- Bi2SbSe3 in P-3m1: PET-OMat-S (machine-learned potential) formation energy per atom -0.13 eV atom⁻¹